Computed values

## monoclinic NaNiO2 (P21/c), +1% biaxial strain parallel to (001)
AM05 results
magnetization M: 0.25 μB/atom